DFT results

HSE06 run on Li₂BaSiSSe₃ [Cm], substitutional arsenic impurity at the sulfur site (AsS), 1 in 8 finished: unit-cell parameter a = 8.354 Å, cell length b = 9.742 Å, unit-cell parameter c = 6.337 Å, mean dopant–nearest-neighbour distance = 2.298 Å, relative change in volume per atom = 0.629 %
r²SCAN run on HfZr₂NbN₄ [P4/mmm], substitutional sodium impurity at the zirconium site (NaZr), 1 in 8 finished: unit-cell parameter a = 3.199 Å, unit-cell parameter c = 9.058 Å, mean dopant–neighbour distance over the 6 closest atoms = 2.299 Å, relative change in volume per atom = -0.388 %